{"formula": "zinc-blende GaAs", "sg": "F-43m", "case": "Te on As's site next to interstitial H, charge 0, C3v symmetry, local vibrational mode: the 2nd highest of 2, a bend or wag of H across its bond to Ga, 2-fold degenerate", "xc": "DFT (r2SCAN)", "isotope shift of the harmonic wavenumber (D in place of the defect's H) [cm-1]": -215.7, "harmonic H/D wavenumber ratio (D in place of the defect's H)": 1.406}
{"formula": "MgO", "case": "magnesium-site boron (B_Mg), charge 0, C3v symmetry, local vibrational mode: the 2nd highest of 2, 2-fold degenerate", "xc": "DFT (r2SCAN)", "remark": "its lab check passed, but had no case like this", "isotope shift of the harmonic wavenumber (¹⁰B in place of ¹¹B at the defect's B) [cm-1]": 21.1}
{"formula": "GaN", "case": "phosphorus-boron pair (P_N–B_Ga), charge 0, Cs symmetry, local vibrational mode: the 2nd highest of 7", "xc": "DFT (r2SCAN)", "remark": "may lie within the host's longitudinal optical band", "isotope shift of the harmonic wavenumber (¹⁰B in place of ¹¹B at the defect's B) [cm-1]": 13.1, "isotope shift of the harmonic wavenumber (¹⁵N in place of ¹⁴N at an N 1.65 Å from the defect's B) [cm-1]": -3.9}
{"formula": "ferroelectric orthorhombic HfO2", "case": "tantalum-nitrogen pair (Ta_Hf–N_O), charge +2, at a 3-fold site of O, C1 symmetry, local vibrational mode: the only one", "xc": "DFT (r2SCAN)", "remark": "its lab check passed, but had no case like this; may lie within the host's longitudinal optical band", "isotope shift of the harmonic wavenumber (¹⁵N in place of ¹⁴N at the defect's N) [cm-1]": -10.5, "isotope shift of the harmonic wavenumber (¹⁸O in place of ¹⁶O at an O 1.55 Å from the defect's N) [cm-1]": -14.0}
{"formula": "4H-SiC", "sg": "P63mc", "case": "Al on Si's site next to interstitial C, 4H polytype, charge +3, Cs symmetry, local vibrational mode: the 5th highest of 7 found about its light atoms, in a phonon gap", "xc": "DFT (r2SCAN)", "remark": "its lab check passed, but had no case like this; further local modes may be missing", "isotope shift of the harmonic wavenumber (¹³C in place of ¹²C at the defect's C) [cm-1]": -2.9, "isotope shift of the harmonic wavenumber (¹³C in place of ¹²C at a C 2.12 Å from the defect's Al) [cm-1]": -6.7}
{"formula": "cubic C", "sg": "Fd-3m", "case": "hydrogen-magnesium pair (H_i–Mg_C), charge -1, Cs symmetry, local vibrational mode: the highest of 4, mainly a stretch of C-H", "xc": "DFT (r2SCAN)", "remark": "may depend on the cell's size and k-points; rough, as the stretch pulls hard on its neighbours", "isotope shift of the harmonic wavenumber (D in place of the defect's H) [cm-1]": -1064.9, "harmonic H/D wavenumber ratio (D in place of the defect's H)": 1.376, "isotope shift of the harmonic wavenumber (¹³C in place of ¹²C at a C 1.03 Å from the defect's H) [cm-1]": -7.6}
{"formula": "InP", "case": "phosphorus-magnesium pair (P_In–Mg_In), charge -1, C1 symmetry, local vibrational mode: the 4th highest of 14 found about its light atoms", "xc": "DFT (r2SCAN)", "remark": "further local modes may be missing; may lie within the host's longitudinal optical band", "isotope shift of the harmonic wavenumber (²⁶Mg in place of ²⁴Mg at the defect's Mg) [cm-1]": -3.7}
{"formula": "h-BN", "sg": "P63/mmc", "case": "vacancy-nitrogen pair (V_B–N_B), at the measured lattice, charge 0, Cs symmetry, local vibrational mode: the only one, mainly a stretch of N-N", "xc": "DFT (r2SCAN)", "remark": "may lie within the host's longitudinal optical band", "isotope shift of the harmonic wavenumber (¹⁵N in place of ¹⁴N at the defect's N) [cm-1]": -20.2, "isotope shift of the harmonic wavenumber (¹⁵N in place of ¹⁴N at an N 1.24 Å from the defect's N) [cm-1]": -14.5}
{"formula": "monoclinic ZrO2", "case": "nitrogen-gallium pair (N_O–Ga_Zr), charge +4, at a 3-fold site of O, C1 symmetry, local vibrational mode: the 3rd highest of 3", "xc": "DFT (r2SCAN)", "remark": "its lab check passed, but had no case like this; the structure may be metastable in r2SCAN; may lie within the host's longitudinal optical band", "isotope shift of the harmonic wavenumber (¹⁵N in place of ¹⁴N at the defect's N) [cm-1]": -6.0}
{"formula": "bixbyite In2O3", "case": "oxygen-oxygen pair (O_i–O_i), charge -2, C1 symmetry, local vibrational mode: the 2nd highest of 5", "xc": "DFT (r2SCAN)", "remark": "its lab check passed, but had no case like this", "isotope shift of the harmonic wavenumber (¹⁸O in place of ¹⁶O at both of the defect's O) [cm-1]": -4.9}
{"formula": "2H-WSe2", "case": "selenium-site nitrogen (N_Se), 2H polytype, at the measured lattice, charge 0, C3v symmetry, local vibrational mode: the 2nd highest of 3, 2-fold degenerate", "xc": "DFT (r2SCAN)", "isotope shift of the harmonic wavenumber (¹⁵N in place of ¹⁴N at the defect's N) [cm-1]": -19.0}
{"formula": "Si", "case": "sulfur-platinum pair (S_Si–Pt_Si), charge -2, C1 symmetry, local vibrational mode: the highest of 2, an asymmetric Si-S-Si stretch", "xc": "DFT (r2SCAN)", "isotope shift of the harmonic wavenumber (³⁴S in place of ³²S at the defect's S) [cm-1]": -8.7}
{"formula": "cubic Sc2O3", "case": "vacancy-nitrogen pair (V_O–N_O), charge +1, C1 symmetry, local vibrational mode: the only one, mainly a stretch of Sc-N", "xc": "DFT (r2SCAN)", "remark": "its lab check passed, but had no case like this", "isotope shift of the harmonic wavenumber (¹⁵N in place of ¹⁴N at the defect's N) [cm-1]": -16.2}
{"formula": "cubic Y2O3", "sg": "Ia-3", "case": "N on O's site next to a vacancy of O, charge +1, C1 symmetry, local vibrational mode: the only one, mainly a stretch of Y-N", "xc": "DFT (r2SCAN)", "remark": "its lab check passed, but had no case like this", "isotope shift of the harmonic wavenumber (¹⁵N in place of ¹⁴N at the defect's N) [cm-1]": -16.2}